gas-phase dissociation InH3(OMe2) → InH3 + Me2O; CCSD(T)//ωB97X-D3(BJ) (remark: not checked against measurements); bond dissociation energy D_0: 0.62 eV
gas-phase dissociation Co(MeCp)(CO)2 → Co(MeCp)(CO) + CO; PBE0-D3(BJ)//ωB97X-D3(BJ) (remark: not checked against measurements; the double hybrid and the other functionals disagree); bond dissociation energy D_0: 1.40 eV
gas-phase dissociation SiCl3(NEt2) → SiCl2(NEt2) + Cl; r2SCAN-D4//ωB97X-D3(BJ) (remark: not checked against measurements); bond dissociation energy D_0: 4.60 eV
the gas-phase dissociation AlHEt2 → AlEt2 + H; B2GP-PLYP-D3(BJ)//ωB97X-D3(BJ) (remark: not checked against measurements); bond dissociation energy D_0: 3.51 eV
reaction ZnClBr(g) → ZnCl(g) + Br(g); B2GP-PLYP-D3(BJ)//ωB97X-D3(BJ) (remark: not checked against measurements); bond dissociation energy D_0: 3.80 eV
the gas-phase dissociation RhMe(CO)4 → Rh(CO)4 + CH3; ωB97M-V//ωB97X-D3(BJ) (remark: not checked against measurements); bond dissociation energy D_0: 2.04 eV
the gas-phase dissociation CH2=CF → CF + CH2, parent molecule: 1-fluorovinyl radical; CCSD(T)//ωB97X-D3(BJ) (remark: not checked against measurements); bond dissociation energy D_0: 5.30 eV
the gas-phase dissociation SnMe(NH2) → Sn(NH2) + CH3; ωB97M-V//ωB97X-D3(BJ) (remark: not checked against measurements); bond dissociation energy D_0: 2.47 eV